Q: What does r2SCAN+D3(BJ)-ATM give for K2ThSnSeS3 [Pm, monoclinic] (remark: doubtful: it includes the strain energy of another functional's geometry)?
A: The alloy formation enthalpy from the P2/m parent compounds K2ThSnSe4 and K2ThSnS4 is 9.421 meV per atom.